Calculated properties

Within r²SCAN+rVV10, Si2P2O (space group P-3m1) is found to have a total magnetic moment per atom of 0.00 μ_B/atom.
Within r²SCAN+rVV10, monoclinic Tb5PbTe5 (space group C2/m, no. 12) (remark: 4f moments left out) is found to have a total magnetic moment per atom of 0.00 μ_B/atom.
Within DFT-r2SCAN, Li4B3C5 (space group P-6m2) is found to have a total magnetic moment per atom of 0.00 μ_B/atom.
Within r²SCAN+rVV10, cubic InLaSe2 (space group Fd-3m, no. 227) is found to have a total magnetic moment per atom of 0.00 μ_B/atom.
Within DFT-r2SCAN, Tb2GeH3 (space group Cmcm) (remark: 4f moments left out) is found to have a total magnetic moment per atom of 0.00 μ_B/atom.
Within DFT-r2SCAN, trigonal Nb2TiC3 (space group P-3m1, no. 164) is found to have a total magnetic moment per atom of 0.00 μ_B/atom.
cubic AgIrMg2 (space group F-43m, no. 216) was studied in DFT-r2SCAN, where its total magnetic moment per atom equals 0.00 μ_B/atom.
Within DFT-PBEsol, tetragonal NiCoYSi2 (space group I-4m2, no. 119) (remark: the magnetic order is undecided) is found to have a total magnetic moment per atom of 0.17 μ_B/atom.
orthorhombic Cu3O2 (space group Cmmm, no. 65) was studied in DFT-HSE06, where its total magnetic moment per atom equals 0.00 μ_B/atom.
Within DFT-r2SCAN, hexagonal Os2RuRe (space group P-6m2, no. 187) is found to have a total magnetic moment per atom of 0.00 μ_B/atom.
monoclinic Zn3Cu11GeS15 (space group Cm, no. 8) was studied in DFT-r2SCAN, where its total magnetic moment per atom equals 0.00 μ_B/atom.
Within DFT-r2SCAN, orthorhombic TiSc3N4 (space group Cmmm, no. 65) is found to have a total magnetic moment per atom of 0.00 μ_B/atom.
GeBr4 (space group I-43m) was studied in r²SCAN+rVV10, where its total magnetic moment per atom equals 0.00 μ_B/atom.
Within DFT-r2SCAN, orthorhombic CaAlO4B (space group Cccm, no. 66) is found to have a total magnetic moment per atom of 0.00 μ_B/atom.
MgAg3 (space group R-3m) was studied in DFT-r2SCAN, where its total magnetic moment per atom equals 0.00 μ_B/atom.
Within r²SCANh, tetragonal Be2ZnN2 (space group I4/mmm, no. 139) is found to have a total magnetic moment per atom of 0.00 μ_B/atom.
orthorhombic NiCs2O3 (space group Cmcm, no. 63) was studied in r²SCAN+U, where its total magnetic moment per atom equals 0.00 μ_B/atom.
cubic CrLiO2 (space group Fd-3m, no. 227) was studied in r²SCAN+U, where its total magnetic moment per atom equals 0.00 μ_B/atom.
monoclinic Ta2SmLaO8 (space group C2, no. 5) was studied in DFT-r2SCAN (remark: 4f moments left out), where its total magnetic moment per atom equals 0.00 μ_B/atom.
Within DFT-r2SCAN, tetragonal RhY3O (space group I4/mcm, no. 140) is found to have a total magnetic moment per atom of 0.00 μ_B/atom.
monoclinic Pt2Zn2GeO8 (space group C2/m, no. 12) was studied in DFT-r2SCAN, where its total magnetic moment per atom equals 0.00 μ_B/atom.
monoclinic Cu2Se (space group P2_1/c, no. 14) was studied in r²SCAN+rVV10, where its total magnetic moment per atom equals 0.00 μ_B/atom.
hexagonal PtOs5B4 (space group P-6m2, no. 187) was studied in DFT-r2SCAN, where its total magnetic moment per atom equals 0.00 μ_B/atom.
Within DFT-r2SCAN, triclinic Bi4Sr2BaKO12 (space group P1, no. 1) is found to have a total magnetic moment per atom of 0.00 μ_B/atom.
Within DFT-r2SCAN, trigonal Mn3VTa2 (space group P-3m1, no. 164) is found to have a total magnetic moment per atom of 0.00 μ_B/atom.
K2CoV2O7 (space group P-421m) was studied in r²SCAN+U (remark: the magnetic order is undecided), where its total magnetic moment per atom equals 0.25 μ_B/atom.
cubic Sc2NS (space group Fd-3m, no. 227) was studied in DFT-r2SCAN, where its total magnetic moment per atom equals 0.00 μ_B/atom.
Within DFT-r2SCAN, rhombohedral Al3YGe3 (space group R-3, no. 148) is found to have a total magnetic moment per atom of 0.00 μ_B/atom.
rhombohedral AlBiBa2O6 (space group R-3m, no. 166) was studied in DFT-r2SCAN, where its total magnetic moment per atom equals 0.00 μ_B/atom.
BaIn4Se7 (space group Pmn21) was studied in DFT-r2SCAN, where its total magnetic moment per atom equals 0.00 μ_B/atom.
Within r²SCAN+U, orthorhombic Pt3CuO6 (space group Cmmm, no. 65) (remark: the magnetic order is undecided) is found to have a total magnetic moment per atom of 0.09 μ_B/atom.
monoclinic In2Cs2TeS3 (space group Cm, no. 8) was studied in r²SCAN+rVV10, where its total magnetic moment per atom equals 0.00 μ_B/atom.